Simulation summary

r2SCAN predicts that a Ga₅N₂P₂As(112̄0) slab in R3m (5.4 Å slab) has an ionization potential of 5.38 eV.